Within DFT-HSE06, the neutral point defect V_{Sr} in KSrBr3 [R-3, no. 148] (cell size N_atoms = 30) is found to have an average displacement of first-nearest-neighbor atoms away from the defect site of -0.620 angstrom and a maximum atomic displacement in the host lattice of 4.440 angstrom. The neutral point defect V_{Ti} (site 3 of 3) in Ti5TaAl2C4 [P-3m1, no. 164] (cell size N_atoms = 48) was studied in DFT-r2SCAN, where its N(E) within ~0.4 eV of EF equals 0.355 states/eV per atom.